Calculated properties

Calculations on an N dangling bond bonded to two Si, close to the interface of Si$_{3}$N$_{4}$ on polar GaN faces (2.7 Å into the amorphous Si3N4 from interface 1, the Ga face, (0001), of GaN against Si3N4, total charge +1, reaction: N-H + H on an anion → bare N + H2) with HISS (remark: one path at one site in one model; the H2 is bound to the site; the path dips below its start; not checked against measurements) yield an energy of the initial state relative to the neutral dangling bond alone, H2 in the gas and a hole at the valence edge of GaN of -3.50 eV.

Calculations on the •Ga≡N3 defect near the HfO$_{2}$/GaN(0001) interface (0.7 Å into the GaN from interface 1, the Ga face, (0001), of GaN against HfO2, total charge +1, reaction: Ga-H + H on an anion → bare Ga + H2) with DFT (r2SCAN) (remark: one path at one site in one model; not checked against measurements) yield an energy of the initial state relative to the neutral dangling bond alone, H2 in the gas and a hole at the valence edge of GaN of -2.74 eV, an energy of the transition state relative to the neutral dangling bond alone, H2 in the gas and a hole at the valence edge of GaN of -2.04 eV and an energy of the final state relative to the neutral dangling bond alone, H2 in the gas and a hole at the valence edge of GaN of -2.35 eV.

Calculations on the •Ga≡N3 defect near the Al$_{2}$SiO$_{5}$/GaN(0001) interface (0.9 Å into the GaN from interface 1, the Ga face, (0001), of GaN against Al2SiO5, total charge +1, reaction: Ga-H + H on an anion → bare Ga + H2) with DFT (r2SCAN) (remark: one path at one site in one model; the reactants have a lower arrangement; not checked against measurements) yield an energy of the initial state relative to the neutral dangling bond alone, H2 in the gas and a hole at the valence edge of GaN of -1.72 eV.

Calculations on a Ga dangling bond (backed by three N) near the interface of SiO2 on the polar faces of GaN (0.7 Å into the GaN from interface 1, the Ga face, (0001), of GaN against SiO2, total charge +1, reaction: Ga-H + H on an anion → bare Ga + H2) with HISS (remark: one path at one site in one model; an end point may not be fully relaxed; not checked against measurements) yield an energy of the initial state relative to the neutral dangling bond alone, H2 in the gas and a hole at the valence edge of GaN of -4.19 eV and an energy of the transition state relative to the neutral dangling bond alone, H2 in the gas and a hole at the valence edge of GaN of -3.55 eV.